First-principles data

When a Zn atom (bonded to 4 O at 1.90 to 2.07 Å) in amorphous In-Ga-Zn oxide (In:Ga:Zn = 1:1:2) (defect-free, quenched sample 7) is calculated with HSE06 on r²SCAN geometries (remark: such values missed their lab check; a learned potential made the glass), the C_Q(⁶⁷Zn) is 31.3 MHz.
When a Zn atom (bonded to 4 O; 2.64 Å from the defect) at two interstitial H from a split H2 (charge 0; as one H on metal and a hydroxyl; the metals nearest to either H are Zn at 1.6 Å, Zn at 2.4 Å, In at 2.5 Å, Zn at 2.6 Å and In at 2.7 Å) in amorphous InZnO_x (In/Zn = 2/1) is calculated with HSE06 on r²SCAN geometries (remark: such values missed their lab check; a learned potential made the glass), the C_Q(⁶⁷Zn) is 41.9 MHz.
We ran r2SCAN on a Zn atom (bonded to 4 O at 1.93 to 2.08 Å) in amorphous In-Ga-Zn oxide (In:Ga:Zn = 3:1:1) (defect-free, quenched sample 7) (remark: such values missed their lab check; a learned potential made the glass; the sign means little, as η is near 1) and found that its C_Q(⁶⁷Zn) is 13.4 MHz and its EFG tensor asymmetry is 1.
When a Zn atom (bonded to 5 O at 1.91 to 2.48 Å) in amorphous GaZnO_x (Ga/Zn = 1/5) (defect-free, quenched sample 3) is calculated with r2SCAN (remark: such values missed their lab check; a learned potential made the glass; the sign means little, as η is near 1), the C_Q(⁶⁷Zn) is 22.8 MHz and the EFG tensor asymmetry is 0.97.
We ran LAK on r²SCAN geometries on a Zn atom (bonded to 4 O; 3.16 Å from the defect) at interstitial H (charge -1; as H on metal; nearest metals Zn at 1.7 Å, In at 2.0 Å, Zn at 2.5 Å, Zn at 3.2 Å and In at 3.3 Å) in amorphous InZnO_x (In/Zn = 5/1) (remark: such values missed their lab check; a learned potential made the glass; usually not the lowest form at this charge) and found that its C_Q(⁶⁷Zn) is -10.4 MHz.
When a Zn atom (bonded to 4 O at 2.00 to 2.19 Å) in non-crystalline In–Ga–Zn oxide with [In]:[Ga]:[Zn] = 1:3:6 (defect-free, quenched sample 5) is calculated with HSE06 on r²SCAN geometries (remark: such values missed their lab check; a learned potential made the glass), the C_Q(⁶⁷Zn) is 19.3 MHz.
When a Zn atom (bonded to 4 O at 1.88 to 2.11 Å) in non-crystalline In–Ga–Zn oxide with [In]:[Ga]:[Zn] = 2:1:3 (defect-free, quenched sample 4) is calculated with HSE06 on r²SCAN geometries (remark: such values missed their lab check; a learned potential made the glass), the C_Q(⁶⁷Zn) is -29.3 MHz.
We ran HSE06 on r²SCAN geometries on a Zn atom (bonded to 4 O; 2.53 Å from the defect) (the higher in coupling of 2 such) at an O vacancy holding two H (charge +2; as one H on metal and a hydroxyl; the missing O was bonded to 1 Ga and 2 Zn; nearest metals Ga at 1.7 Å, Zn at 2.1 Å, Zn at 2.1 Å, Zn at 2.9 Å and Zn at 3.8 Å) in amorphous GaZnO_x (Ga/Zn = 1/1) (remark: such values missed their lab check; a learned potential made the glass) and found that its C_Q(⁶⁷Zn) is -21.9 MHz.
When a Zn atom (bonded to 4 O; to 5 O without the defect; 3.76 Å from the defect) at an O vacancy with one H 2.9 Å away (charge -1; as H on metal; the missing O was bonded to 4 Zn; the metals nearest to the vacant site are Zn at 1.5 Å, Zn at 1.6 Å, Zn at 1.8 Å, Zn at 2.3 Å and Zn at 3.2 Å) in amorphous In-Zn oxide (In:Zn = 1:2) is calculated with LAK on r²SCAN geometries (remark: such values missed their lab check; a learned potential made the glass; it may ionize in a larger cell; metals trap two of the electrons, and in HSE06 such forms are almost never as stable as charge +1), the C_Q(⁶⁷Zn) is -13.4 MHz.
When a Zn atom (bonded to 4 O; 3.98 Å from the defect) at an O vacancy (charge +2; the missing O was bonded to 4 Zn; nearest metals Zn at 1.9 Å, Zn at 2.0 Å, Zn at 2.2 Å, Zn at 2.5 Å and Zn at 3.4 Å) in non-crystalline In–Ga–Zn oxide with [In]:[Ga]:[Zn] = 1:1:4 is calculated with r2SCAN (remark: such values missed their lab check; a learned potential made the glass; includes a lasting rearrangement of the glass), the C_Q(⁶⁷Zn) is 49.5 MHz and the EFG tensor asymmetry is 0.86.
When a Zn atom (bonded to 4 O at 1.92 to 2.00 Å) (the 3rd highest in coupling of 3 such) in amorphous In-Zn oxide (In:Zn = 1:5) (defect-free, quenched sample 6) is calculated with HSE06 on r²SCAN geometries (remark: such values missed their lab check; a learned potential made the glass), the C_Q(⁶⁷Zn) is -15.8 MHz.
When a Zn atom (bonded to 4 O; 2.82 Å from the defect) at interstitial H (charge -1; as a hydroxyl; nearest metals Ga at 2.3 Å, Zn at 2.4 Å, Zn at 2.7 Å, In at 2.8 Å and Ga at 2.8 Å) in amorphous In-Ga-Zn oxide (In:Ga:Zn = 1:3:2) is calculated with LAK on r²SCAN geometries (remark: such values missed their lab check; a learned potential made the glass; metals trap two of the electrons, and in HSE06 such forms are almost never as stable as charge +1; includes a lasting rearrangement of the glass), the C_Q(⁶⁷Zn) is -21.1 MHz.
When a Zn atom (neighbours O at 1.93, 1.94 and 1.97 Å; H at 1.63 Å; nearest metal Zn at 3.06 Å; 1.63 Å from the defect) at interstitial H (charge -1; as H on metal; nearest metals Zn at 1.6 Å, In at 1.9 Å, Ga at 3.4 Å, Zn at 3.5 Å and Zn at 3.5 Å) in non-crystalline In–Ga–Zn oxide with [In]:[Ga]:[Zn] = 2:1:2 is calculated with r2SCAN (remark: such values missed their lab check; a learned potential made the glass; usually not the lowest form at this charge), the C_Q(⁶⁷Zn) is 5.1 MHz and the EFG tensor asymmetry is 0.74.
We ran HSE06 on r²SCAN geometries on a Zn atom (bonded to 4 O; 3.98 Å from the defect) at an O vacancy (charge +2; the missing O was bonded to 1 Ga and 2 Zn; nearest metals Zn at 2.4 Å, Ga at 2.4 Å, Zn at 3.0 Å, Zn at 3.2 Å and Zn at 3.5 Å) in amorphous GaZnO_x (Ga/Zn = 1/2) (remark: such values missed their lab check; a learned potential made the glass) and found that its C_Q(⁶⁷Zn) is 28.6 MHz.
We ran LAK on r²SCAN geometries on a Zn atom (bonded to 5 O; to 4 O without the defect; 2.48 Å from the defect) at an O vacancy with one H 2.5 Å away (charge +1; as H on metal; the missing O was bonded to 3 Ga; the metals nearest to the vacant site are Ga at 1.8 Å, Ga at 2.2 Å, Ga at 2.3 Å, Zn at 2.8 Å and Ga at 3.1 Å) in non-crystalline In–Ga–Zn oxide with [In]:[Ga]:[Zn] = 1:4:1 (remark: such values missed their lab check; a learned potential made the glass; the sign means little, as η is near 1) and found that its C_Q(⁶⁷Zn) is 6.9 MHz.
When a Zn atom (bonded to 4 O; 3.37 Å from the defect) at interstitial H (charge -1; as H on metal; nearest metals Ga at 1.6 Å, Zn at 2.0 Å, Ga at 3.1 Å, Zn at 3.1 Å and Zn at 3.2 Å) in amorphous GaZnO_x (Ga/Zn = 5/1) is calculated with LAK on r²SCAN geometries (remark: such values missed their lab check; a learned potential made the glass; usually not the lowest form at this charge; includes a lasting rearrangement of the glass), the C_Q(⁶⁷Zn) is 12.2 MHz.
We ran r2SCAN on a Zn atom (bonded to 4 O; 3.68 Å from the defect) at an O vacancy holding one H (charge +1; as H on metal; the missing O was bonded to 4 In; nearest metals In at 2.1 Å, In at 2.1 Å, In at 2.5 Å, In at 2.9 Å and Zn at 3.7 Å) in amorphous In-Ga-Zn oxide (In:Ga:Zn = 10:1:1) (remark: such values missed their lab check; a learned potential made the glass) and found that its C_Q(⁶⁷Zn) is -16.3 MHz and its EFG tensor asymmetry is 0.79.
When a Zn atom (bonded to 5 O; to 4 O without the defect; 3.59 Å from the defect) at interstitial H (charge -1; as H on metal; nearest metals Zn at 1.6 Å, Zn at 1.7 Å, Zn at 2.8 Å, Zn at 3.1 Å and Zn at 3.2 Å) in amorphous In-Zn oxide (In:Zn = 1:3) is calculated with HSE06 on r²SCAN geometries (remark: such values missed their lab check; a learned potential made the glass; usually not the lowest form at this charge; includes a lasting rearrangement of the glass), the C_Q(⁶⁷Zn) is -26.2 MHz.
We ran r2SCAN on a Zn atom (bonded to 4 O at 2.00 to 2.08 Å) in amorphous In-Zn oxide (In:Zn = 1:1) (defect-free, quenched sample 6) (remark: such values missed their lab check; a learned potential made the glass) and found that its C_Q(⁶⁷Zn) is 24.9 MHz and its EFG tensor asymmetry is 0.35.
When a Zn atom (bonded to 4 O; 2.20 Å from the defect) at an O vacancy (charge +2; the missing O was bonded to 1 In, 2 Ga and 1 Zn; nearest metals Zn at 2.2 Å, Ga at 2.3 Å, Ga at 2.4 Å, In at 2.5 Å and Zn at 3.4 Å) in non-crystalline In–Ga–Zn oxide with [In]:[Ga]:[Zn] = 3:1:2 is calculated with LAK on r²SCAN geometries (remark: such values missed their lab check; a learned potential made the glass), the C_Q(⁶⁷Zn) is 35.5 MHz.
When a Zn atom (bonded to 4 O; 3.68 Å from the defect) at an O vacancy (charge +2; the missing O was bonded to 1 In, 1 Ga and 1 Zn; nearest metals In at 2.2 Å, Ga at 2.5 Å, Zn at 2.7 Å, Zn at 2.7 Å and In at 3.5 Å) in non-crystalline In–Ga–Zn oxide with [In]:[Ga]:[Zn] = 3:2:1 is calculated with r2SCAN (remark: such values missed their lab check; a learned potential made the glass; the sign means little, as η is near 1), the C_Q(⁶⁷Zn) is -20.1 MHz and the EFG tensor asymmetry is 0.94.
We ran LAK on r²SCAN geometries on a Zn atom (bonded to 4 O; 2.41 Å from the defect) at interstitial H (charge -1; as a hydroxyl; nearest metals Zn at 2.4 Å, In at 2.4 Å, Zn at 2.4 Å, In at 2.5 Å and Zn at 2.9 Å) in amorphous In-Ga-Zn oxide (In:Ga:Zn = 5:1:6) (remark: such values missed their lab check; a learned potential made the glass; the structure isn't a minimum in HSE06; it may ionize in a larger cell; metals trap two of the electrons, and in HSE06 such forms are almost never as stable as charge +1) and found that its C_Q(⁶⁷Zn) is -19.3 MHz.
When a Zn atom (with a share of the trapped electrons; neighbours O at 1.92, 1.99 and 2.04 Å; nearest metal Zn at 2.47 Å; 1.81 Å from the defect) at an O vacancy with one H 2.7 Å away (charge -1; as H on metal; the missing O was bonded to 1 In and 2 Zn; the metals nearest to the vacant site are Zn at 1.2 Å, Zn at 1.8 Å, In at 2.3 Å, Ga at 2.9 Å and Ga at 2.9 Å) in InGaZnO₄ in the amorphous phase is calculated with r2SCAN (remark: such values missed their lab check; a learned potential made the glass; metals trap two of the electrons, and in HSE06 such forms are almost never as stable as charge +1), the C_Q(⁶⁷Zn) is -14.1 MHz and the EFG tensor asymmetry is 0.46.
When a Zn atom (bonded to 4 O at 1.89 to 2.05 Å) in amorphous GaZnO_x (Ga/Zn = 2/1) (defect-free, quenched sample 5) is calculated with HSE06 on r²SCAN geometries (remark: such values missed their lab check; a learned potential made the glass), the C_Q(⁶⁷Zn) is 23.2 MHz.